Simulation summary

Compound  Space group  Case  Theory  Electron affinity [eV]
BaAg2Te2  Pnma, orthorhombic  (100) facet, Ba termination above Te, from the bulk band edges  r2SCAN+rVV10  2.59